Calculated properties

According to harmonic transition-state theory on RPBE//rev-vdW-DF2, CH3OH* dissociation to CH3O* + H* on the CoSi(100) surface exposing both Co and Si has a log10 k_fwd (s⁻¹) at 200 °C of 5.1, a log10 k_fwd (s⁻¹) at 300 °C of 6.4, a log10 k_fwd (s⁻¹) at 400 °C of 7.3, a log10(k_rev/s⁻¹) at 300 °C, per site at unit coverages of 3.0 and a log10 of the reactive sticking coefficient at 300 °C of -8.0.

According to r2SCAN, dangling bond on a silicon atom with two nitrogen and one oxygen nearest neighbors, in the vicinity of the Si2N2O/Si(001) interface (3.4 Å into the amorphous Si2N2O from interface 2, total charge 0, reaction: Si• + H2 → Si-H + H) (remark: one path at one site in one model; the released atom ends up bonded, not free; not checked against measurements) has a ΔE‡ (forward) of 0.79 eV.

According to r²SCAN-D4/SMD//B3LYP-D4 with no outer waters, the aqueous equilibrium [Ni(H2O)6]²⁺ + H2NSO3⁻ ⇌ [Ni(H2NSO3)(H2O)5]⁺ + H2O (ligand, in any protonation state: sulfamate) (remark: the same calculation in ωB97M-V/SMD missed its lab check; the method's mean absolute error on like measurements is 8.8 log units; a structure keeps a stray imaginary mode) has a log K for binding at 25 °C of 4.9.

According to RPBE on rescaled rev-vdW-DF2 geometries, B_Rh in the outermost atomic layer of Rh(110) (B does not stay on-site when relaxed) (remark: the same calculation in rev-vdW-DF2 missed its lab check on pure metals) has a substitutional impurity formation energy (μ_B set by gaseous BH3 minus 3/2 H2, μ_Rh by bulk solid Rh) of -1.20 eV and an energy of segregation from the corresponding site 5.2 Å deep to this site (negative if favorable) of -1.22 eV.

At the r²SCAN+rVV10 level, Ca-doped polar orthorhombic HfO2 (Pca2₁) with Ca on 3.12% of cation sites and charge-compensating vacancies on 1.56% of O sites (unstressed, one Hf31CaO63 SQS, uniform polarization inversion, SA-type oxygen displacement across the cation planes, Pbcm structure on the path) (remark: not checked against measurements) shows a polarization switching barrier of 165.7 meV per formula unit, a ΔE between final and initial polarization states, E_final − E_initial, with dopants kept on their original sites of -0.1 meV per formula unit and a P_s = ΔP/2 along the c axis of 66.4 μC cm⁻².

According to PBEsol on HSE06 geometries, the B_Si–S_Si center in diamond cubic silicon (charge 0, spin 1/2, about C3v symmetry, nucleus: Si with 4 Si at 2.36 Å, 9.33 Å from the atom with the most spin, mean of 3 alike) (remark: probably depends on the cell's size) has an atomic spin population (Voronoi partitioning) of 0.005 electrons.

According to optB86b-vdW on r²SCAN geometries, Ti solute in orthorhombic molybdenum mononitride (#62) (rich limits from the elemental reference phases or the onset of spontaneous vacancy formation, neglecting secondary compound phases) (remark: not checked against measurements; the perfect host can distort, which makes this less sure; this route is in doubt) has an equilibrium activation energy for diffusion by the interstitial mechanism, relative to its most stable site (Mo-rich limit) of 9.27 eV and an equilibrium activation energy for diffusion by the interstitial mechanism, relative to its most stable site (N-rich limit) of 10.34 eV.

According to LDA on PBEsol geometries, randomly placed Ni atoms on Si sites in NiSi2 (Fm-3m) (5.8 per 100 lattice sites, or 9% of the Si sites) has a DOS at E_F of 0.29 states/(eV atom).

At the HSE06 level, Sc-doped, O-deficient Pca2_1 HfO2 with Sc on 6.25% of cation sites and O vacancies on 1.56% (charge-compensating) plus 1.56% (uncompensated) of the O sites (zero pressure, one Hf30Sc2O62 SQS) (remark: not checked against measurements) shows a calculated VBM–CBM gap (counting any defect levels) of 2.48 eV.

At the HSE06 level, Ge_Hf in monoclinic HZO (#7) (polar orthorhombic phase, Hf and Zr in alternate (001) planes, charge -1, spin 1/2, about C1 symmetry, nucleus: O with 1 Ge at 1.93 Å, 1 Hf at 2.07 Å and 1 Zr at 2.19 Å, 1.93 Å from the atom with the most spin) (remark: this charge is never the stable one) shows a ¹⁷O principal hyperfine coupling constant (smallest in magnitude) of -42.0 MHz, an intermediate-magnitude principal value of the ¹⁷O hyperfine tensor of -42.3 MHz, a largest-magnitude principal value of the ¹⁷O hyperfine tensor of -77.4 MHz and an A_iso^core(¹⁷O) of 8.97 MHz.

According to HSE06 on r²SCAN geometries, an O atom (bonded to 2 In and 1 Zn; 2.98 Å from the defect) at an O vacancy holding one H (charge +1; as H on metal; the missing O was bonded to 3 In; nearest metals In at 2.1 Å, In at 2.2 Å, In at 2.4 Å, In at 3.1 Å and In at 3.2 Å) in amorphous In-Ga-Zn oxide (In:Ga:Zn = 4:2:3) (remark: such values missed their lab check; a learned potential made the glass) has a ¹⁷O quadrupole coupling C_Q (eQV_zz/h) of 5.70 MHz.

According to TASK on r²SCAN geometries, Ge-doped GaAs (F-43m, 3.4×10²⁰ cm⁻³, 1.56% of Ga sites substituted) (periodic neutral impurities, r2SCAN lattice of the undoped host, spin-orbit coupling neglected) (remark: not checked against measurements; the conduction band edge is ill-defined) has a doping-induced shift of the lowest level of the split conduction band edge of -0.214 eV, a spectral weight of the lowest level of the split conduction band edge of 49 %, a ΔE_C on doping, 2nd-lowest sublevel of the split edge of 0.102 eV and a spectral weight of the second-lowest sublevel of the split CBM of 48 %.

At the r²SCAN + a Boltzmann size-effect model level, MnP-type palladium monosilicide ((001) surface orientation, in-plane transport direction orthogonal to [010], no grain boundaries, purely diffuse surface scattering) (remark: not checked against measurements; its bulk resistivity comes from a calculation that missed its lab check) shows a resistivity of a 5 nm wide square wire at 295 K of 24.6 micro-ohm cm, a resistivity of a 10 nm wide square wire at 295 K of 18.6 micro-ohm cm and a resistivity of a 20 nm wide square wire at 295 K of 15.4 micro-ohm cm.

At the ωB97M-V//ωB97X-D3(BJ) level, the gas-phase dissociation Me2NNH2⁺ → (CH3)2NNH + H⁺ (parent molecule: 1,1-dimethylhydrazine) (remark: not checked against measurements) shows an E_diss at 0 K of 9.64 eV.

According to ωB97M-V/SMD//B3LYP-D4, the cleavage of the Si–Si bond in the Si cluster model Si(SiH3)3-SiH3 by HF in water (3 additional explicit H₂O, etchant at 1 mol L⁻¹, alternative pathway (direct, no adduct) rather than the lowest found) (remark: this method missed its lab check) has a Gibbs free energy of activation ΔG‡ at 25 °C for the greatest climb from the reactants or any previously reached minimum of 148.6 kJ mol⁻¹.

According to harmonic transition-state theory on RPBE//rev-vdW-DF2, decomposition of adsorbed Al(CH3)3 to adsorbed Al(CH3)2 and adsorbed CH3 on the Co(0001) surface (remark: it probably has a faster way to split; no saddle, as the path falls straight to the products; a reactant or product has no intact minimum) has a log10(k_rev/s⁻¹) at 300 °C, per site at unit coverages of 8.2.

According to HSE06, B on Si's site next to a vacancy of Si in 4H-SiC (P63mc) (in the lowest form on its migration path) (remark: a rival form or path lies close; the supercell may bias an open shell's anisotropy; not checked against measurements) has a minimum principal component of the elastic dipole tensor for q = 0 (positive = expansive) of -36.8 eV, an intermediate eigenvalue of the elastic dipole tensor in charge state 0 (positive for lattice expansion) of -15.6 eV and a largest principal value of the elastic dipole tensor in charge state 0 (positive for lattice expansion) of -7.4 eV.

According to rev-vdW-DF2 on r²SCAN+rVV10 geometries, one Al atom on a free-standing h-BN sheet, one layer thick, with a 21.8° grain boundary built from 5-7 dislocation cores with B-B bonds (remark: the same calculation in r2SCAN+rVV10 missed its lab check) has an E_bind at the most favourable binding site, free-atom reference, positive when bound of 1.17 eV, a saddle-point energy for permeation relative to the free atom of 2.08 eV, a lowest-energy-site energy with respect to an adatom on the pristine monolayer of -0.85 eV and a transition-state energy for passing through the sheet, relative to an adatom on the pristine sheet of 2.40 eV.

According to rev-vdW-DF2, Ru–ring bond cleavage in Ru(cyclo[CH2CHCHCHCHCH])(C6H6)* on Ru(10-15) to give adsorbed Ru(C6H6) and adsorbed cyclo[CH2CHCHCHCHCH] has a breaking Ru-C bond distance at the TS of 3.14 Å, an absolute value of the transition-state imaginary frequency, frozen slab of 94 cm^-1, a transition-state net Bader charge of the adsorbate of -0.60 e and a zero-point energy contribution to the forward activation barrier of 0.03 eV.

At the r2SCAN level, 4H-SiC:As (P63mc, 1.56% of Si sites, [As] = 7.6×10²⁰ cm⁻³) (neutral dopant in a periodic supercell, quasi-cubic site with 4 C neighbors, undoped r2SCAN lattice parameters, 3m site symmetry, without SOC) (remark: not checked against measurements; another form is close in energy, and other methods may prefer it) shows an electron Fermi energy (E_F − E_c) with the donors replaced by host atoms and their electrons compensated by jellium of 0.290 eV.

At the HSE06-D3(BJ)//r²SCAN+rVV10 level, the ligand transfer O* + Hacac → O-H* + acac*, which hands acac to a top Mo atom (originally bonded to 6 O) on clean α-MoO3(010) (1.29 nm² supercell) (remark: not checked against measurements; the slab may be too thin) shows an activation barrier relative to the adsorbed state of 1.20 eV, a transition-state energy relative to the separated reactants of 0.82 eV, an E_b,rev of 0.48 eV and an overall activation barrier (maximum energy increase from any state to a subsequent one) of 1.20 eV.

At the RPBE ΔSCF on r²SCAN+rVV10 geometries level, an O atom (bonded to N) of intact adsorbed NO on pristine Cu(111) (areal coverage of 1.14 per square nanometer) (remark: not checked against measurements) shows a ΔBE(O 1s) vs. O bonded to 2 H in gas-phase H2O, after adding the work function Φ of the adsorbate-free surface of -4.68 eV.

At the r²SCAN+rVV10 level, layered hexagonal AlN doped with 33.3 cat% In, held flat (film constrained in plane to the (0001) net of the wurtzite phase, equibiaxial strain -1%, alloy modeled by one Al32In16N48 SQS) shows a mean Bader charge on Al atoms of 2.50 e, a mean Bader charge on In atoms of 1.61 e and a mean Bader charge on N atoms of -2.20 e.

According to r²SCAN+rVV10, clean NiSi(010) with adsorbed SF4, face indexed in Pnma with b the shortest axis (coverage 0.89 per nm², reacted: split into SF2 (on Ni) and 2 × F (on Si), 2 S-F bonds opened) (remark: not checked against measurements; the thin slab distorts; the surface is metastable, as it has a lower form; other products may be lower) has a reactive adsorption energy relative to the gas-phase molecule (negative = exothermic) of -5.68 eV.

At the ωB97M(2) with measured sublimation enthalpies and rev-vdW-DF2's formation energy of the solid level, the reaction 1/2 [Cu(iPr-amd)]2(g) + 3 Al(CH3)3(g) + 7/2 H2(g) → CuAl2(s) + Al(iPr-amd)(CH3)2(g) + 7 CH4(g) (iPr-amd: N,N'-diisopropylacetamidinate) (remark: the same calculation in ωB97M-V missed its lab check) shows a ΔH_r at 298 K of -6.24 eV.

At the r²SCAN on HSE06 geometries level, Ga_Sn in cassiterite (stannic oxide) (charge 0, spin 1/2, about C2v symmetry, nucleus: O with 2 Sn at 2.19 Å and 1 Ga at 2.20 Å, with the most spin) (remark: in a test radical the isotropic part was over 25% off the all-electron value) shows a ¹⁷O Fermi contact term of -78.9 MHz and an axial component of the ¹⁷O hyperfine tensor, (A∥ − A_iso)/2 of -101 MHz.

According to HISS, H interstitial in 3:2:1 (In:Ga:Zn) amorphous In-Ga-Zn oxide (remark: a learned potential made the glass; not checked against measurements; only 14 of 32 sites gave a value; in r2SCAN it would probably ionise first at some sites; a larger cell would probably lower r2SCAN's barrier at some sites) has a standard deviation over sites of the lowest single-hop barrier, charge -1, from H on metal to a hydroxyl of 0.37 eV.

According to ωB97X-D3(BJ), gaseous Ti(NMe2)(OH)3⁺ (doublet, cation of: (dimethylamido)trihydroxotitanium) has a d(Ti–N) of 2.081 Å, a distance between the central Ti atom and a coordinating O atom of 1.752 Å, a smallest angle subtended at titanium by its nitrogen and oxygen neighbours of 103 °, a maximum N-Ti-O angle of 105 °, a smallest angle subtended at titanium by two bonded oxygen atoms of 114 ° and a largest O–Ti–O bond angle of 115 °.

According to r²SCAN-D4//rev-vdW-DF2, solid Si6Cl12 (SMILES Cl[Si]1(Cl)[Si](Cl)(Cl)[Si](Cl)(Cl)[Si](Cl)(Cl)[Si](Cl)(Cl)[Si]1(Cl)Cl) (molecular solid, C2/c, 2 f.u. per primitive cell) (remark: the same calculation in rev-vdW-DF2 missed its lab check on differences between like compounds) has a sublimation energy at 0 K without ZPE of 93.7 kJ mol⁻¹, a molar enthalpy of sublimation at T = 298 K of 88.8 kJ mol⁻¹ and a D4 contribution to ΔE_sub (static) of 74.0 kJ mol⁻¹.

According to r²SCAN ΔSCF on HSE06 geometries, an N atom (bonded to 2 Si at 1.66 to 1.68 Å with an angle of 88°; 0.0 Å from the defect's centre; 1.3 Å into the amorphous Si3N4 from the interface) at an N dangling bond (backed by two Si) (charge -1; 1.3 Å into the amorphous Si3N4 from the interface) in a stack of SiO2 on Si3N4 (model 2) (remark: atoms' shifts narrowly missed their lab check; one small model of the interface) has a N 1s core-level shift with respect to the mean binding energy in the interior of a-Si3N4 without the defect of -2.18 eV.

At the binary-encounter-Bethe (BEB) theory on Hartree-Fock orbitals with an ωB97M-V threshold level, gaseous GaMe(NH3) (name: ammine(methyl)gallium) (remark: not checked against measurements) shows a Maxwell-averaged electron ionisation rate coefficient ⟨σv⟩ at T_e = 2 eV of 1.2e-15 m³/s, a Maxwell-averaged electron ionisation rate coefficient ⟨σv⟩ at T_e = 3 eV of 5.4e-15 m³/s, a Maxwell-averaged electron ionisation rate coefficient ⟨σv⟩ at T_e = 5 eV of 2.3e-14 m³/s and a Maxwell-averaged electron ionisation rate coefficient ⟨σv⟩ at T_e = 10 eV of 8.8e-14 m³/s.

According to harmonic transition-state theory on rev-vdW-DF2, Ir(CH2CHCH)* dissociation to Ir* + CH2CHCH* over Al/Ir-terminated IrAl(110) (remark: this method missed its lab check on barriers) has a log10 k_fwd (s⁻¹) at 200 °C of 0.3, a log10 k_fwd (s⁻¹) at 300 °C of 2.6, a log10 k_fwd (s⁻¹) at 400 °C of 4.2 and a log10(k_rev/s⁻¹) at 300 °C, per site at unit coverages of 10.1.